{"formula": "FePd2Cu", "sg": "I4/mmm, #139", "xc": "DFT (PBEsol)", "average volume per atom [Å³/atom]": 13.2}
{"formula": "RuCo2", "sg": "Immm", "xc": "r2SCAN meta-GGA", "average volume per atom [Å³/atom]": 11.2}
{"formula": "ZrRu3C", "sg": "R-3m, #166", "xc": "DFT (PBEsol)", "average volume per atom [Å³/atom]": 13.3}
{"formula": "Pt2Au3Ag2", "sg": "C2/m, #12", "xc": "EAM (force field)", "average volume per atom [Å³/atom]": 16.1}
{"formula": "Pt2AuCuPd4", "sg": "I4/mmm, #139", "xc": "DFT (PBEsol)", "average volume per atom [Å³/atom]": 14.6}
{"formula": "InSnBi", "sg": "F-43m, #216", "xc": "PET-OMat-S (machine-learned potential)", "average volume per atom [Å³/atom]": 35.0}
{"formula": "ZrPbO4", "sg": "I41/a, #88", "xc": "HSE06 hybrid DFT", "average volume per atom [Å³/atom]": 12.0}
{"formula": "Cs2CaICl3", "sg": "Immm, #71", "xc": "DFT (PBEsol)", "average volume per atom [Å³/atom]": 39.7}
{"formula": "Ba2IrNiZn6", "sg": "R-3m, #166", "xc": "r2SCAN+rVV10", "average volume per atom [Å³/atom]": 21.1}
{"formula": "In3GaPSb3", "sg": "R3m, #160", "xc": "DFT (PBEsol)", "average volume per atom [Å³/atom]": 30.7}
{"formula": "Ta8CoNi3Al12", "sg": "R-3m, #166", "xc": "MACE-MPA-0 (machine-learned potential)", "average volume per atom [Å³/atom]": 14.8}
{"formula": "PdCrO4", "sg": "I41md", "xc": "DFT (PBEsol)", "average volume per atom [Å³/atom]": 9.9}